r2SCAN molecular dynamics run on aminated monoclinic HfO2(001), with 3.8 bridging NH2 and 3.8 bridging OH per nm², then modified (added HF: 0.9 per nm²), recoil ejection of Hf(NH3) from the surface, kick along the outward normal to the group Hf(NH3) as a whole, which has 5 Hf-O and 1 Hf-F bonds to the surface and whose Hf lies 2.72 Å below the highest atom, 1.06 nm² cell at 0 K (remark: not checked against measurements; may be off, as the trajectory didn't conserve energy well; it passes close to another atom; the threshold for a recoil of one of its atoms alone could be quite different) finished: recoil threshold Eth, Hf removed as HfFO(OH) = 18.9 eV